With r2SCAN+rVV10, we obtain for NbIrS<sub>4</sub>(013) (Pmn2<sub>1</sub>, No. 31) (S termination above S (out of IrS<sub>2</sub>), half a layer of S, Nb (out of Nb<sub>2</sub>S), S, IrS, NbS and S, from the bulk band edges) a VBM depth below vacuum of 6.02 eV.

Calculations on melilite-type Ba<sub>2</sub>ZnGe<sub>2</sub>OS<sub>6</sub>(201) (S termination above S, S and Ge, from the bulk band edges) with HSE06 yield a VBM depth below vacuum of 6.92 eV.

With r2SCAN+U, we obtain for orthorhombic DyFeO<sub>3</sub>(100) (2 O termination above Dy, from the bulk band edges) (remark: 4f levels left out) a VBM depth below vacuum of 6.26 eV.

Calculations on the (130) surface of LaSi2P6 (Cmc21) (ending in 3 P over LaSiP2, LaSiP, P, 3 P, P, LaP, P, LaSiP, Si2P2, SiP, P, SiP, P, SiP3, SiP3, P, SiP, P, SiP, Si2P2, LaSiP, P, LaP, P, 3 P, P, LaSiP, LaSiP2, 3 P and P, from the bulk band edges) with HSE06 yield a VBM depth below vacuum of 5.02 eV.

With r²SCAN, we obtain for K<sub>3</sub>Ho(PO<sub>4</sub>)<sub>2</sub>(001) (P2<sub>1</sub>/m, No. 11) (O termination above K, from the bulk band edges) (remark: 4f levels left out) a VBM depth below vacuum of 4.65 eV.

With HSE06, we obtain for the (102) surface of Hf3ZrO8 (P-1) (ending in 4 O over 2 O, from the bulk band edges) a VBM depth below vacuum of 6.93 eV.

Calculations on Li<sub>3</sub>LaAs<sub>2</sub>(01-12) (P-3m1, No. 164) (As termination above Li, from the bulk band edges) with HSE06 yield a VBM depth below vacuum of 4.27 eV.

With HSE06, we obtain for Ca<sub>2</sub>CrNbO<sub>6</sub>(001) (P2<sub>1</sub>/c, No. 14) (Ca<sub>2</sub>O<sub>2</sub> termination above 2 O, from the bulk band edges) a VBM depth below vacuum of 4.57 eV.

With r²SCAN, we obtain for BiTaO<sub>4</sub>(010) (Pnc2, No. 30) (O termination above O and BiTa, from the bulk band edges) a VBM depth below vacuum of 6.88 eV.

Calculations on K<sub>2</sub>NaNiF<sub>6</sub>(110) (I4/mmm, No. 139) (NaNiF<sub>4</sub> termination above F, from the bulk band edges) with HSE06 yield a VBM depth below vacuum of 7.78 eV.

Calculations on ScCrN<sub>2</sub>(10-11) (R-3m, No. 166) (half a layer of Cr termination above N, from the bulk band edges) with HSE06 yield a VBM depth below vacuum of 4.73 eV.

Calculations on the (010) facet of Ge<sub>2</sub>O<sub>3</sub>(SO<sub>4</sub>) (Pmn2<sub>1</sub>, No. 31) (O (out of 3 O) termination above S, 2 O (out of 3 O) and O, from the bulk band edges) with HSE06 yield a VBM depth below vacuum of 10.47 eV.

Calculations on Zn<sub>4</sub>MnS<sub>5</sub>(010) (Cm, No. 8) (Zn<sub>4</sub>MnS<sub>5</sub> termination above Zn<sub>4</sub>MnS<sub>5</sub>, from the bulk band edges) with r²SCAN yield a VBM depth below vacuum of 6.12 eV.

With r2SCAN+U, we obtain for LuWO<sub>4</sub>(11-1) (P2/c, No. 13) (O termination above 2 O, from the bulk band edges) a VBM depth below vacuum of 5.12 eV.

With HSE06, we obtain for Zn<sub>3</sub>Te<sub>2</sub>Se(010) (Cc, No. 9) (Zn<sub>2</sub>TeSe termination above Zn, from the bulk band edges) a VBM depth below vacuum of 5.75 eV.

With r²SCAN, we obtain for TlPrMo<sub>2</sub>O<sub>8</sub>(112) (P4/nnc, No. 126) (O termination above O, from the bulk band edges) (remark: 4f levels left out) a VBM depth below vacuum of 7.22 eV.

Calculations on Ga<sub>2</sub>SnSe<sub>4</sub>(010) (Cccm, No. 66) (half a layer of Sn termination above Se, from the bulk band edges) with HSE06 yield a VBM depth below vacuum of 5.38 eV.

Calculations on the (10-10) surface of Cs2TcF6 (P-3m1) (ending in Cs over F, from the bulk band edges) with HSE06 yield a VBM depth below vacuum of 6.16 eV.

Calculations on the (010) surface of Ge5Te4S (Imm2) (ending in GeTe over Te, from the bulk band edges) with r2SCAN+rVV10 yield a VBM depth below vacuum of 4.23 eV.

Calculations on MgAlF<sub>5</sub>(010) (Immm, No. 71) (F termination above MgAlF<sub>3</sub>, from the bulk band edges) with HSE06 yield a VBM depth below vacuum of 11.06 eV.

Calculations on 1T-PtS<sub>2</sub>(0001) (P-3m1, No. 164) (S termination above Pt, from the bulk band edges) with HSE06 yield a VBM depth below vacuum of 6.00 eV.

With r2SCAN+rVV10, we obtain for C<sub>8</sub>H<sub>4</sub>N<sub>4</sub>O<sub>2</sub>Pb(001) (C222<sub>1</sub>, No. 20) (2 H termination above O, from the bulk band edges) a VBM depth below vacuum of 6.50 eV.

With HSE06, we obtain for CuGaSiSe<sub>4</sub>(110) (I-4, No. 82) (half a layer of SiSe<sub>2</sub> termination above CuGaSe<sub>2</sub>, from the bulk band edges) a VBM depth below vacuum of 6.51 eV.

Calculations on Sr<sub>3</sub>MgGe<sub>2</sub>(010) (Ibam, No. 72) (Sr termination above Ge, from the bulk band edges) with HSE06 yield a VBM depth below vacuum of 2.62 eV.